crystal & space group & functional & density [g/cm³] & energy above competing phases [meV/atom] & cohesive energy [eV/atom] & experiment \\
\hline
Na2S2O8 & P-1 & DFT (r2SCAN) & 2.47 & 113 & 4.06 & density = 2.4 g/cm³ (298 K) \\
BaCeCl6 & R-3 & DFT (r2SCAN) & 3.02 & 31 & 4.19 & - \\
tetragonal spinel LiZnNbO4 & P4322 & r2SCAN+rVV10 & 4.99 & 1 & 5.57 & - \\
BaTiB2O6 & Pmn2_1 & DFT (r2SCAN) & 3.96 & 56 & 6.61 & - \\